Calculated properties

r²SCAN+rVV10 gives orthorhombic K₆Na₂LiSb₃Se₆S₆ (Fmm2) a net magnetization of 0.00 Bohr magnetons per atom. r2SCAN predicts that cubic ScHgPb (F4̄3m) has a net magnetization of 0.00 Bohr magnetons per atom. HSE06 predicts that BaLaNb2O3N3 (Pmc21) has a net magnetization of 0.00 Bohr magnetons per atom. r²SCAN+rVV10 gives cubic Mg₃ZnPo₄ (P4̄3m) a net magnetization of 0.00 Bohr magnetons per atom. r2SCAN gives trigonal Li₆Al₂Si (P3̄m1) a net magnetization of 0.00 Bohr magnetons per atom. r2SCAN predicts that trigonal Gd₃O₃N (P3̄1m) (remark: the magnetic order is undecided) has a net magnetization of 0.00 Bohr magnetons per atom. r2SCAN predicts that cubic Pt₆HfO₈ (Fm3̄m) has a net magnetization of 0.00 Bohr magnetons per atom. r2SCAN gives tetragonal LiAl₇ (P4/mmm) a net magnetization of 0.00 Bohr magnetons per atom. HSE06 predicts that monoclinic NaCu₃TiSe₄ (Cm) has a net magnetization of 0.00 Bohr magnetons per atom. r2SCAN gives monoclinic NiVO₂ (P2₁/m) a net magnetization of 0.25 Bohr magnetons per atom. r²SCAN+rVV10 predicts that monoclinic TlVCl₆ (C2/c) has a net magnetization of 0.00 Bohr magnetons per atom. r2SCAN gives hexagonal MoTc₂C₂ (P6₃/mmc) a net magnetization of 0.00 Bohr magnetons per atom. r²SCAN+rVV10 predicts that orthorhombic MgAl₃NOF₁₂ (Pmm2) has a net magnetization of 0.00 Bohr magnetons per atom. HSEsol predicts that tetragonal BeHgGeSiAs₄ (I4̄) has a net magnetization of 0.00 Bohr magnetons per atom. r²SCAN+rVV10 gives orthorhombic Fe₂RuTe₃Se₃ (P2₁2₁2₁) a net magnetization of 0.00 Bohr magnetons per atom. r2SCAN gives rhombohedral sodium tantalate (NaTaO₃) (R3c) a net magnetization of 0.00 Bohr magnetons per atom. r²SCAN+rVV10 gives triclinic Cs₄Te₃S₃ (P1) a net magnetization of 0.00 Bohr magnetons per atom. HSE06 predicts that tetragonal zinc titanium nitride (ZnTiN₂) (I4̄2d) has a net magnetization of 0.00 Bohr magnetons per atom. HSEsol gives triclinic Tl₂Hg₄AlBr₃Cl₆ (P1̄) a net magnetization of 0.00 Bohr magnetons per atom. r²SCAN0 gives monoclinic Rb₄Re₂O₉ (P2₁) a net magnetization of 0.00 Bohr magnetons per atom. r²SCAN+U gives monoclinic Ca₂FeOsO₆ (P2₁) a net magnetization of 0.00 Bohr magnetons per atom. r²SCAN+rVV10 gives tetragonal MgAs₂ (I4₁22) a net magnetization of 0.00 Bohr magnetons per atom. r²SCAN+rVV10 gives tetragonal Zn₁₁Se₁₀ (P4̄m2) a net magnetization of 0.00 Bohr magnetons per atom. r²SCAN+rVV10 predicts that tetragonal MnAlSi (I4mm) has a net magnetization of 0.00 Bohr magnetons per atom.